layered La-doped Pca2₁ HfO2, La on 12.5% of cation sites filling adjacent cation planes ⊥ b in turn, with compensating vacancies on 3.12% of O sites, zero external stress, Hf28La4O62 periodic cell, one domain, index 1 for the long axis and 3 for the polar axis, pointing along P relative to fluorite; GGA-PBEsol (remark: not checked against measurements); piezoelectric strain constant d33: -2.9 pm/V; piezoelectric strain constant d31: -1.5 pm/V; piezoelectric strain constant d32: -2.8 pm/V; piezoelectric strain constant d15: -2.0 pm/V; piezoelectric strain constant d24: 6.0 pm/V; effective thin-film piezoelectric constant d33,f, clamped in plane, along c: -4.29 pm/V